Computed values

SiH₄ surface species on a TaSi₂(101̄2) slab with silicon termination was studied in optB88-vdW//rev-vdW-DF2 (remark: the same calculation in rev-vdW-DF2 missed its lab check; some starts fell apart, so it may be short-lived), where its adsorption energy (negative if bound) equals -0.65 eV.